Calculated properties

a single rhenium atom on the clean, distorted (100) face of cubic TaN (unreacted with the surface) was studied in RPBE (remark: the same calculation in r2SCAN+rVV10 missed its lab check; rests on an intact structure that is metastable against reacting with the surface; a soft, vacancy-free slab, unlike the real crystal), where its binding energy relative to the free atom (positive = bound) equals 3.51 eV.